Relaxed structures from a DFT study of ZrCp(NMe2)3 adsorbed on W(110), with half a layer of O in threefold hollows (2×1)

They can include metastable forms and reference structures, such as a clean host or a free molecule. Learned potentials proposed many of the starting structures, and made any amorphous part.

A slab (C11H23N3O8W64Zr), relaxed in r2SCAN+rVV10 with the first 32 atoms held:
110
Lattice="10.9511 0 0 -3.6504 10.3248 0 0 0 32" pbc="T T F"
W 0.913 1.291 5
W 3.65 1.291 5
W 6.388 1.291 5
W 9.126 1.291 5
W 0 3.872 5
W 2.738 3.872 5
W 5.476 3.872 5
W 8.213 3.872 5
W -0.913 6.453 5
W 1.825 6.453 5
W 4.563 6.453 5
W 7.301 6.453 5
W -1.825 9.034 5
W 0.913 9.034 5
W 3.65 9.034 5
W 6.388 9.034 5
W 0 0 7.235
W 2.738 0 7.235
W 5.476 0 7.235
W 8.213 0 7.235
W -0.913 2.581 7.235
W 1.825 2.581 7.235
W 4.563 2.581 7.235
W 7.301 2.581 7.235
W -1.825 5.162 7.235
W 0.913 5.162 7.235
W 3.65 5.162 7.235
W 6.388 5.162 7.235
W -2.738 7.744 7.235
W 0 7.744 7.235
W 2.738 7.744 7.235
W 5.476 7.744 7.235
W 9.092 1.314 9.449
W 7.282 6.461 9.433
W 6.365 9.045 9.426
W 0.904 1.301 9.479
W 3.668 1.288 9.507
W 0 3.885 9.479
W 2.744 3.87 9.474
W 5.484 3.861 9.539
W 8.193 3.889 9.457
W -0.92 6.467 9.482
W 1.809 6.465 9.451
W 4.552 6.457 9.482
W -1.836 9.042 9.479
W 0.898 9.056 9.488
W 3.621 9.058 9.498
W 6.362 1.31 9.551
W 10.816 0.064 11.605
W 9.968 2.67 11.614
W 3.55 5.254 11.643
W 9.033 5.271 11.627
W 2.635 7.814 11.646
W 8.108 7.81 11.625
W 1.813 2.536 11.674
W 0.931 5.14 11.686
W 6.404 5.131 11.693
W 0.008 7.715 11.701
W 5.498 7.724 11.659
W -0.955 10.275 11.694
W 4.561 10.308 11.671
W 7.423 2.623 11.829
W 4.417 2.602 11.875
W 5.295 0.023 11.961
O 1.27 0.854 12.825
O 0.441 3.494 12.842
O -0.459 6.067 12.847
O 5.056 6.122 12.82
O -1.463 8.598 12.834
O 4.132 8.641 12.807
O 6.928 0.907 12.971
O 5.999 3.519 13.02
H 3.013 4.79 13.925
H 10.18 2.023 14.219
N 8.15 2.708 14.155
N 3.893 2.864 14.187
H -1.453 4.353 14.17
H 8.958 0.751 14.316
H 7.777 4.789 14.279
N 1.548 10.084 14.325
H -0.58 9.89 14.423
H 2.624 1.193 14.486
H 1.799 2.738 14.498
H 4.713 4.819 14.456
C 9.187 1.776 14.615
Zr 5.945 1.959 14.625
C 8.529 4.056 14.585
C 3.78 4.278 14.555
H 2.555 8.226 14.573
H 0.31 8.402 14.604
C 2.717 2.22 14.79
C 0.322 9.473 14.846
H 3.602 9.625 14.771
C 2.597 9.254 14.954
H 3.409 4.391 15.579
H 9.292 1.786 15.706
H 8.636 4.137 15.672
H 2.766 2.252 15.881
H 0.267 9.552 15.937
H 2.42 9.204 16.034
H 6.224 4.507 16.689
C 6.138 3.436 16.797
C 7.203 2.517 16.894
C 4.944 2.703 16.946
H 8.247 2.765 16.9
C 6.676 1.224 17.021
H 3.957 3.124 16.998
H 7.253 0.32 17.127
C 5.262 1.339 17.052
H 4.558 0.536 17.195

A slab (C11H23N3O8W64Zr), relaxed in r2SCAN+rVV10 with the first 32 atoms held:
110
Lattice="10.9511 0 0 -3.6504 10.3248 0 0 0 32" pbc="T T F"
W 0.913 1.291 5
W 3.65 1.291 5
W 6.388 1.291 5
W 9.126 1.291 5
W 0 3.872 5
W 2.738 3.872 5
W 5.476 3.872 5
W 8.213 3.872 5
W -0.913 6.453 5
W 1.825 6.453 5
W 4.563 6.453 5
W 7.301 6.453 5
W -1.825 9.034 5
W 0.913 9.034 5
W 3.65 9.034 5
W 6.388 9.034 5
W 0 0 7.235
W 2.738 0 7.235
W 5.476 0 7.235
W 8.213 0 7.235
W -0.913 2.581 7.235
W 1.825 2.581 7.235
W 4.563 2.581 7.235
W 7.301 2.581 7.235
W -1.825 5.162 7.235
W 0.913 5.162 7.235
W 3.65 5.162 7.235
W 6.388 5.162 7.235
W -2.738 7.744 7.235
W 0 7.744 7.235
W 2.738 7.744 7.235
W 5.476 7.744 7.235
W 0.906 1.301 9.499
W 3.633 1.303 9.457
W 6.381 1.3 9.496
W 9.112 1.301 9.461
W -0.009 3.884 9.497
W 2.721 3.888 9.459
W 5.466 3.882 9.498
W 8.194 3.884 9.456
W -0.924 6.465 9.502
W 1.806 6.465 9.464
W 4.553 6.462 9.499
W 7.282 6.463 9.46
W -1.836 9.046 9.504
W 0.894 9.044 9.461
W 3.641 9.042 9.499
W 6.374 9.046 9.464
W 5.373 0.089 11.657
W 10.841 0.076 11.692
W 1.841 2.552 11.707
W 7.318 2.561 11.713
W 4.468 2.667 11.659
W 9.941 2.672 11.65
W 0.924 5.136 11.717
W 6.399 5.135 11.714
W 3.55 5.244 11.669
W 9.022 5.243 11.664
W 0.014 7.718 11.725
W 5.484 7.715 11.707
W 2.634 7.826 11.666
W 8.108 7.818 11.669
W -0.892 10.298 11.716
W 4.567 10.301 11.704
O 1.382 0.915 12.874
O 6.825 0.912 12.856
O 0.427 3.478 12.863
O 5.898 3.482 12.865
O -0.501 6.052 12.865
O 4.987 6.067 12.863
O -1.408 8.653 12.862
O 4.089 8.65 12.864
H 6.47 10.169 13.752
H 7.362 7.809 14.223
H 0.826 7.892 14.242
H 2.316 9.634 14.634
H 1.136 2.601 14.89
C 6.588 10.301 14.897
H 10.36 1.049 15.042
H 3.803 2.406 14.983
H -0.618 7.677 15.238
C 0.396 8.088 15.247
H 5.598 9.971 15.249
C 7.388 8.129 15.293
N -3.296 9.54 15.41
H 5.473 0.748 15.531
N 0.42 9.499 15.544
C 1.783 9.984 15.529
H 6.403 7.862 15.703
C 3.126 2.233 15.809
C 1.719 2.33 15.757
H 8.15 7.531 15.796
H 1.001 7.501 15.956
Zr -1.413 10.181 16.223
H 2.351 9.61 16.396
C 1.213 2.007 17.04
C 3.492 1.858 17.125
H 0.17 1.98 17.323
H 4.497 1.689 17.483
C 2.31 1.723 17.888
N -1.503 8.94 17.869
H 0.548 8.538 18.044
H 7.377 9.232 18.084
C -0.367 8.471 18.632
C -2.716 8.871 18.658
H 2.254 1.44 18.929
H -0.502 7.424 18.941
H 8.022 7.836 18.963
H -0.223 9.06 19.553
H -2.646 9.471 19.581

A slab (C11H23N3O8W64Zr), relaxed in r2SCAN+rVV10 with the first 32 atoms held:
110
Lattice="10.9511 0 0 -3.6504 10.3248 0 0 0 32" pbc="T T F"
W 0.913 1.291 5
W 3.65 1.291 5
W 6.388 1.291 5
W 9.126 1.291 5
W 0 3.872 5
W 2.738 3.872 5
W 5.476 3.872 5
W 8.213 3.872 5
W -0.913 6.453 5
W 1.825 6.453 5
W 4.563 6.453 5
W 7.301 6.453 5
W -1.825 9.034 5
W 0.913 9.034 5
W 3.65 9.034 5
W 6.388 9.034 5
W 0 0 7.235
W 2.738 0 7.235
W 5.476 0 7.235
W 8.213 0 7.235
W -0.913 2.581 7.235
W 1.825 2.581 7.235
W 4.563 2.581 7.235
W 7.301 2.581 7.235
W -1.825 5.162 7.235
W 0.913 5.162 7.235
W 3.65 5.162 7.235
W 6.388 5.162 7.235
W -2.738 7.744 7.235
W 0 7.744 7.235
W 2.738 7.744 7.235
W 5.476 7.744 7.235
W 9.107 1.295 9.44
W 0.9 9.054 9.445
W 0.903 1.295 9.486
W 3.634 1.305 9.453
W 6.375 1.304 9.494
W -0.017 3.889 9.483
W 2.733 3.885 9.473
W 5.449 3.893 9.529
W 8.184 3.888 9.461
W 4.571 6.446 9.536
W -0.906 6.467 9.487
W 1.831 6.455 9.47
W 7.293 6.454 9.483
W -1.832 9.047 9.487
W 3.642 9.041 9.492
W 6.37 9.041 9.453
W 5.38 0.091 11.645
W 9.906 2.641 11.61
W 2.643 7.843 11.627
W 8.118 7.864 11.638
W 10.862 0.077 11.659
W 1.817 2.544 11.693
W 7.285 2.545 11.694
W 4.445 2.7 11.69
W 0.896 5.128 11.678
W 9.041 5.203 11.734
W 0.019 7.718 11.676
W 5.473 7.688 11.712
W -0.881 10.31 11.694
W 4.587 10.299 11.694
W 6.462 5.166 11.825
W 3.491 5.188 11.861
O 0.373 3.438 12.81
O -1.343 8.674 12.837
O 4.125 8.679 12.84
O 1.344 0.893 12.86
O 6.826 0.891 12.854
O -0.402 6.092 12.879
O 5.928 3.456 12.986
O 5.067 6.006 13.088
N 7.944 5.312 13.559
H 7.558 7.395 13.835
H 8.187 3.248 14.077
H 4.261 1.214 14.202
N 2.732 5.32 14.209
H 1.654 7.144 14.25
C 8.059 6.548 14.338
H 3.418 7.336 14.286
C 8.314 4.242 14.507
H -1.846 6.809 14.515
H 1.496 3.626 14.603
C 2.599 6.723 14.631
H 5.406 7.625 14.61
Zr 4.774 4.463 14.668
H 0.67 5.176 14.697
H 9.368 4.346 14.792
C 1.609 4.656 14.903
C 4.46 1.872 15.038
H 6.669 1.888 15.122
H 7.54 6.428 15.29
H 7.707 4.322 15.419
C 5.731 2.217 15.538
H 2.425 2.376 15.732
H 2.564 6.791 15.726
C 5.399 7.449 15.679
C 3.487 2.501 15.837
H 1.785 4.707 15.985
N 5.289 6.031 16.026
H 6.319 7.883 16.097
H 4.567 8.021 16.112
C 5.546 3.071 16.641
C 4.149 3.261 16.823
H 6.337 3.489 17.242
C 5.479 6.019 17.474
H 3.669 3.846 17.592
H 6.496 6.349 17.737
H 5.315 5.053 17.933
H 4.791 6.731 17.953

A slab (C11H23N3O8W64Zr), relaxed in r2SCAN+rVV10 with the first 32 atoms held:
110
Lattice="10.9511 0 0 -3.6504 10.3248 0 0 0 32" pbc="T T F"
W 0.913 1.291 5
W 3.65 1.291 5
W 6.388 1.291 5
W 9.126 1.291 5
W 0 3.872 5
W 2.738 3.872 5
W 5.476 3.872 5
W 8.213 3.872 5
W -0.913 6.453 5
W 1.825 6.453 5
W 4.563 6.453 5
W 7.301 6.453 5
W -1.825 9.034 5
W 0.913 9.034 5
W 3.65 9.034 5
W 6.388 9.034 5
W 0 0 7.235
W 2.738 0 7.235
W 5.476 0 7.235
W 8.213 0 7.235
W -0.913 2.581 7.235
W 1.825 2.581 7.235
W 4.563 2.581 7.235
W 7.301 2.581 7.235
W -1.825 5.162 7.235
W 0.913 5.162 7.235
W 3.65 5.162 7.235
W 6.388 5.162 7.235
W -2.738 7.744 7.235
W 0 7.744 7.235
W 2.738 7.744 7.235
W 5.476 7.744 7.235
W 9.105 1.305 9.447
W 8.194 3.888 9.445
W 6.372 9.054 9.443
W 0.898 1.293 9.483
W 3.632 1.3 9.47
W 6.366 1.307 9.506
W -0.004 3.876 9.492
W 2.733 3.882 9.495
W 5.459 3.893 9.521
W -0.922 6.464 9.493
W 1.822 6.458 9.47
W 4.559 6.472 9.493
W 7.282 6.47 9.456
W -1.834 9.039 9.492
W 0.9 9.044 9.465
W 3.643 9.047 9.498
W 10.842 0.099 11.631
W 9.009 5.252 11.648
W 5.358 0.089 11.677
W 1.818 2.558 11.725
W 4.433 2.593 11.747
W 7.307 2.569 11.676
W 9.93 2.675 11.655
W 0.885 5.137 11.697
W 6.382 5.122 11.701
W 0.025 7.715 11.719
W 5.494 7.731 11.685
W 2.644 7.807 11.668
W 8.122 7.834 11.655
W -0.911 10.281 11.706
W 4.566 10.311 11.699
W 3.522 5.244 11.776
O 1.329 0.842 12.874
O 0.384 3.489 12.875
O -0.498 6.06 12.863
O 5.125 6.166 12.889
O -1.404 8.634 12.863
O 4.09 8.653 12.86
O 6.859 0.923 12.959
O 6.013 3.381 13.036
C 3.26 3.039 13.651
H 2.229 2.783 13.939
N 3.454 4.481 13.891
H 4.421 4.616 14.187
H 3.846 2.43 14.348
H 7.707 4.707 14.432
H 10.309 0.84 14.471
H 1.538 4.983 14.61
H 5.116 10.297 14.56
H 4.106 0.122 14.656
Zr 6.636 2.128 14.932
C 2.579 5.08 14.916
H 6.409 5.831 14.858
H 2.855 9.297 14.931
C 9.381 0.73 15.049
H 2.824 6.139 15.015
N 8.691 2.001 15.169
H -0.481 3.118 15.264
C 7.074 5.053 15.258
C 4.836 0.365 15.417
C 2.444 10.058 15.581
C 9.562 2.939 15.855
N 6.331 3.958 15.87
H 2.721 4.575 15.878
H 9.67 0.341 16.039
H 9.075 3.894 16.022
H 7.739 5.533 15.99
C 4.701 1.336 16.432
H 3.845 1.977 16.585
C 6.725 0.304 16.706
H 5.021 5.366 16.736
H 9.874 2.538 16.832
C 5.611 4.479 17.013
H 7.7 0.046 17.088
C 5.877 1.308 17.221
H 4.93 3.744 17.436
H 6.302 4.801 17.807
H 6.093 1.935 18.072

A slab (C11H23N3O8W64Zr), relaxed in rev-vdW-DF2 with the first 32 atoms held:
110
Lattice="10.9873 0 0 -3.6624 10.3589 0 0 0 32.1056" pbc="T T F"
W 0.916 1.295 5.017
W 3.662 1.295 5.017
W 6.409 1.295 5.017
W 9.156 1.295 5.017
W 0 3.885 5.017
W 2.747 3.885 5.017
W 5.494 3.885 5.017
W 8.24 3.885 5.017
W -0.916 6.474 5.017
W 1.831 6.474 5.017
W 4.578 6.474 5.017
W 7.325 6.474 5.017
W -1.831 9.064 5.017
W 0.916 9.064 5.017
W 3.662 9.064 5.017
W 6.409 9.064 5.017
W 0 0 7.259
W 2.747 0 7.259
W 5.494 0 7.259
W 8.24 0 7.259
W -0.916 2.59 7.259
W 1.831 2.59 7.259
W 4.578 2.59 7.259
W 7.325 2.59 7.259
W -1.831 5.179 7.259
W 0.916 5.179 7.259
W 3.662 5.179 7.259
W 6.409 5.179 7.259
W -2.747 7.77 7.259
W 0 7.77 7.259
W 2.747 7.77 7.259
W 5.494 7.77 7.259
W 0.906 1.304 9.506
W 3.682 1.294 9.537
W 9.119 1.32 9.477
W -0.001 3.899 9.505
W 2.755 3.883 9.502
W 8.218 3.903 9.487
W -0.923 6.489 9.511
W 1.814 6.488 9.478
W 4.567 6.476 9.51
W 7.304 6.482 9.463
W -1.843 9.072 9.508
W 0.902 9.09 9.52
W 3.634 9.087 9.523
W 6.385 9.075 9.454
W 6.381 1.314 9.586
W 5.501 3.869 9.574
W 10.848 0.07 11.641
W 10.001 2.689 11.643
W 1.819 2.547 11.704
W 6.421 5.148 11.73
W 0.933 5.162 11.717
W 3.561 5.277 11.675
W 9.062 5.294 11.665
W 0.002 7.745 11.734
W 2.64 7.843 11.68
W 5.511 7.752 11.689
W 8.131 7.841 11.662
W -0.963 10.312 11.729
W 4.567 10.347 11.702
W 4.432 2.603 11.935
W 7.441 2.636 11.873
W 5.302 0.026 12.019
O 4.15 8.673 12.847
O 1.272 0.862 12.868
O 0.448 3.51 12.881
O -0.457 6.089 12.892
O 5.072 6.144 12.865
O -1.47 8.629 12.881
O 6.951 0.913 13.02
O 6.013 3.535 13.072
H 3.032 4.82 14.011
H 10.208 2.059 14.246
N 8.162 2.725 14.217
H -1.493 4.396 14.211
N 3.904 2.879 14.256
H 8.991 0.764 14.359
H 7.756 4.81 14.352
N 1.562 10.098 14.379
H 2.602 1.214 14.539
H 4.749 4.838 14.522
H -0.578 9.949 14.481
H 1.797 2.786 14.552
C 8.529 4.082 14.645
C 3.807 4.298 14.633
H 2.543 8.212 14.609
H 0.288 8.426 14.641
C 9.217 1.798 14.66
Zr 5.961 1.957 14.684
C 2.71 2.247 14.849
H 3.622 9.606 14.809
C 0.323 9.501 14.897
C 2.606 9.246 14.998
H 8.657 4.162 15.739
H 3.452 4.408 15.673
H 9.342 1.807 15.757
H 2.751 2.273 15.95
H 0.273 9.567 15.998
H 2.436 9.191 16.088
H 6.223 4.49 16.777
C 6.151 3.409 16.872
C 7.231 2.499 16.952
C 4.962 2.657 17.018
H 8.28 2.763 16.962
C 6.719 1.193 17.065
C 5.299 1.292 17.108
H 3.964 3.07 17.087
H 7.312 0.288 17.157
H 4.6 0.474 17.252

A slab (C11H23N3O8W64Zr), relaxed in vdW-DF2 with the first 32 atoms held:
110
Lattice="11.2424 0 0 -3.7475 10.5994 0 0 0 32.8512" pbc="T T F"
W 0.937 1.325 5.133
W 3.747 1.325 5.133
W 6.558 1.325 5.133
W 9.369 1.325 5.133
W 0 3.975 5.133
W 2.811 3.975 5.133
W 5.622 3.975 5.133
W 8.431 3.975 5.133
W -0.937 6.625 5.133
W 1.873 6.625 5.133
W 4.684 6.625 5.133
W 7.495 6.625 5.133
W -1.874 9.274 5.133
W 0.937 9.274 5.133
W 3.747 9.274 5.133
W 6.558 9.274 5.133
W 0 0 7.427
W 2.811 0 7.427
W 5.622 0 7.427
W 8.431 0 7.427
W -0.937 2.65 7.427
W 1.873 2.65 7.427
W 4.684 2.65 7.427
W 7.495 2.65 7.427
W -1.874 5.299 7.427
W 0.937 5.299 7.427
W 3.747 5.299 7.427
W 6.558 5.299 7.427
W -2.811 7.95 7.427
W 0 7.95 7.427
W 2.811 7.95 7.427
W 5.622 7.95 7.427
W 0.928 1.334 9.73
W 9.332 1.35 9.7
W 0.001 3.99 9.728
W 2.818 3.973 9.721
W 8.41 3.994 9.706
W -0.944 6.639 9.733
W 1.854 6.638 9.697
W 4.675 6.63 9.734
W 7.472 6.635 9.687
W -1.884 9.282 9.735
W 0.922 9.298 9.738
W 6.532 9.287 9.684
W 3.768 1.326 9.761
W 6.532 1.345 9.817
W 5.633 3.96 9.8
W 3.72 9.301 9.752
W 11.09 0.078 11.922
W 10.228 2.753 11.912
W 3.639 5.399 11.933
W 9.264 5.42 11.933
W 8.31 8.023 11.945
W 1.877 2.599 11.978
W 0.974 5.271 11.997
W 6.588 5.258 12.012
W 0.016 7.911 12.009
W 5.651 7.921 11.978
W 2.688 8.024 11.951
W -0.963 10.542 12.004
W 4.687 10.585 11.99
W 7.631 2.69 12.143
W 4.52 2.683 12.193
W 5.418 0.009 12.269
O 4.243 8.869 13.134
O 1.321 0.874 13.15
O 0.458 3.572 13.163
O -0.471 6.211 13.172
O 5.179 6.256 13.15
O -1.49 8.823 13.166
O 7.072 0.958 13.304
O 6.153 3.566 13.357
H 3.189 4.901 14.578
H 10.376 2.128 14.713
N 8.32 2.767 14.688
N 4.04 2.934 14.712
H 9.612 4.48 14.677
H 9.19 0.819 14.805
N 1.614 10.343 14.799
H 2.634 1.327 14.916
H 7.884 4.847 14.859
H 4.921 4.89 14.941
H -0.532 10.254 14.905
H 1.921 2.926 14.991
H 2.575 8.428 14.979
C 9.403 1.84 15.124
Zr 6.108 1.973 15.113
C 8.673 4.143 15.13
C 3.986 4.373 15.123
H 0.272 8.707 15.054
H 3.672 9.791 15.176
C 2.792 2.329 15.276
C 0.339 9.768 15.319
C 2.665 9.442 15.385
H 9.522 1.829 16.213
H 8.818 4.21 16.214
H 3.737 4.459 16.186
H 2.821 2.303 16.369
H 0.286 9.829 16.411
H 2.527 9.37 16.469
C 6.262 3.387 17.433
H 6.314 4.464 17.379
C 7.364 2.496 17.483
H 8.399 2.778 17.494
H 7.477 0.282 17.633
C 5.45 1.245 17.623
C 6.875 1.173 17.559
C 5.083 2.607 17.569
H 4.084 2.992 17.652
H 4.775 0.418 17.76

A slab (C11H23N3O8W64Zr), relaxed in rev-vdW-DF2 with the first 32 atoms held:
110
Lattice="10.9873 0 0 -3.6624 10.3589 0 0 0 32.1056" pbc="T T F"
W 0.916 1.295 5.017
W 3.662 1.295 5.017
W 6.409 1.295 5.017
W 9.156 1.295 5.017
W 0 3.885 5.017
W 2.747 3.885 5.017
W 5.494 3.885 5.017
W 8.24 3.885 5.017
W -0.916 6.474 5.017
W 1.831 6.474 5.017
W 4.578 6.474 5.017
W 7.325 6.474 5.017
W -1.831 9.064 5.017
W 0.916 9.064 5.017
W 3.662 9.064 5.017
W 6.409 9.064 5.017
W 0 0 7.259
W 2.747 0 7.259
W 5.494 0 7.259
W 8.24 0 7.259
W -0.916 2.59 7.259
W 1.831 2.59 7.259
W 4.578 2.59 7.259
W 7.325 2.59 7.259
W -1.831 5.179 7.259
W 0.916 5.179 7.259
W 3.662 5.179 7.259
W 6.409 5.179 7.259
W -2.747 7.77 7.259
W 0 7.77 7.259
W 2.747 7.77 7.259
W 5.494 7.77 7.259
W 0.901 1.299 9.513
W 3.643 1.305 9.498
W 6.386 1.311 9.534
W 9.134 1.312 9.477
W -0.004 3.888 9.521
W 2.742 3.896 9.524
W 5.477 3.904 9.547
W 8.22 3.902 9.474
W -0.926 6.485 9.522
W 1.828 6.48 9.499
W 4.573 6.492 9.522
W 7.305 6.493 9.485
W -1.84 9.069 9.521
W 0.903 9.075 9.494
W 3.653 9.076 9.528
W 6.392 9.086 9.471
W 5.374 0.097 11.714
W 10.874 0.105 11.67
W 7.326 2.58 11.71
W 9.957 2.691 11.692
W 6.396 5.14 11.73
W 0.885 5.155 11.729
W 9.035 5.277 11.685
W 2.65 7.837 11.706
W 5.507 7.76 11.717
W 8.145 7.87 11.691
W -0.918 10.32 11.741
W 4.577 10.348 11.733
W 1.82 2.57 11.759
W 4.448 2.606 11.781
W 3.527 5.265 11.815
W 0.021 7.744 11.752
O 1.332 0.85 12.92
O 0.384 3.502 12.921
O -0.497 6.083 12.908
O 5.144 6.188 12.933
O -1.405 8.665 12.909
O 4.107 8.684 12.906
O 6.888 0.93 13.007
O 6.035 3.398 13.08
C 3.265 3.051 13.692
N 3.465 4.495 13.936
H 2.233 2.786 13.997
H 4.445 4.629 14.228
H 3.873 2.432 14.374
H 7.739 4.757 14.449
H 10.394 0.864 14.553
H 5.178 10.346 14.615
H 4.154 0.147 14.711
H 1.544 5.009 14.67
H 6.447 5.888 14.924
Zr 6.691 2.155 14.987
C 2.596 5.103 14.97
H 2.902 9.349 14.996
C 9.45 0.75 15.12
H 2.849 6.169 15.064
N 8.755 2.023 15.234
H -0.445 3.147 15.335
C 7.124 5.099 15.301
C 4.888 0.395 15.477
C 2.489 10.12 15.645
C 9.62 2.97 15.923
N 6.39 3.997 15.924
H 2.746 4.598 15.94
H 7.816 5.574 16.025
H 9.728 0.355 16.122
H 9.129 3.935 16.081
C 4.753 1.375 16.492
H 3.891 2.02 16.645
C 6.784 0.339 16.771
H 5.095 5.417 16.819
H 9.926 2.574 16.914
C 5.687 4.518 17.084
H 7.762 0.075 17.163
C 5.934 1.35 17.284
H 5.002 3.78 17.517
H 6.397 4.834 17.875
H 6.151 1.979 18.142

A slab (C11H23N3O8W64Zr), relaxed in vdW-DF2 with the first 32 atoms held:
110
Lattice="11.2424 0 0 -3.7475 10.5994 0 0 0 32.8512" pbc="T T F"
W 0.937 1.325 5.133
W 3.747 1.325 5.133
W 6.558 1.325 5.133
W 9.369 1.325 5.133
W 0 3.975 5.133
W 2.811 3.975 5.133
W 5.622 3.975 5.133
W 8.431 3.975 5.133
W -0.937 6.625 5.133
W 1.873 6.625 5.133
W 4.684 6.625 5.133
W 7.495 6.625 5.133
W -1.874 9.274 5.133
W 0.937 9.274 5.133
W 3.747 9.274 5.133
W 6.558 9.274 5.133
W 0 0 7.427
W 2.811 0 7.427
W 5.622 0 7.427
W 8.431 0 7.427
W -0.937 2.65 7.427
W 1.873 2.65 7.427
W 4.684 2.65 7.427
W 7.495 2.65 7.427
W -1.874 5.299 7.427
W 0.937 5.299 7.427
W 3.747 5.299 7.427
W 6.558 5.299 7.427
W -2.811 7.95 7.427
W 0 7.95 7.427
W 2.811 7.95 7.427
W 5.622 7.95 7.427
W 0.926 1.329 9.736
W 3.731 1.336 9.72
W 9.345 1.343 9.697
W -0.001 3.979 9.741
W 2.811 3.987 9.748
W 8.411 3.994 9.692
W -0.945 6.636 9.746
W 1.871 6.63 9.719
W 7.474 6.644 9.706
W -1.881 9.278 9.744
W 0.925 9.287 9.718
W 6.539 9.297 9.69
W 6.533 1.345 9.764
W 5.607 3.995 9.782
W 4.681 6.643 9.75
W 3.741 9.287 9.754
W 11.11 0.099 11.94
W 5.485 0.105 11.987
W 1.87 2.612 12.019
W 7.507 2.634 11.986
W 10.173 2.756 11.953
W 0.919 5.264 11.999
W 6.565 5.25 12.009
W 9.235 5.396 11.957
W 0.041 7.913 12.031
W 5.652 7.932 11.998
W 2.704 8.01 11.983
W 8.324 8.054 11.961
W -0.923 10.548 12.017
W 4.695 10.581 12.013
W 4.533 2.655 12.083
W 3.591 5.386 12.09
O 1.354 0.858 13.188
O 0.405 3.565 13.188
O -0.506 6.208 13.186
O 5.279 6.323 13.215
O -1.434 8.852 13.187
O 4.2 8.877 13.188
O 7.062 0.955 13.31
O 6.207 3.457 13.401
C 3.378 3.119 14.087
N 3.547 4.594 14.29
H 2.351 2.857 14.358
H 4.515 4.757 14.57
H 3.983 2.551 14.798
H 7.716 5.019 14.9
H 10.652 1.022 14.996
H 4.354 0.052 15.086
H 9.148 0.088 15.069
H 1.627 5.092 15.068
C 2.674 5.202 15.349
H 3.052 9.557 15.345
Zr 6.849 2.193 15.365
H 2.915 6.262 15.438
C 9.714 0.887 15.549
H 6.37 6.008 15.474
N 8.946 2.149 15.597
H -0.534 3.332 15.627
C 5.08 0.3 15.846
C 7.109 5.253 15.776
C 2.617 10.297 16.001
C 9.795 3.187 16.219
N 6.459 4.043 16.337
H 9.282 4.141 16.284
H 2.845 4.704 16.309
H 7.771 5.716 16.521
H 9.981 0.554 16.564
C 4.907 1.241 16.895
H 4.027 1.842 17.066
C 6.975 0.261 17.151
H 10.095 2.886 17.235
H 5.088 5.32 17.348
H 7.949 0.012 17.54
C 5.733 4.453 17.553
C 6.088 1.228 17.695
H 5.105 3.656 17.94
H 6.432 4.758 18.347
H 6.274 1.823 18.574
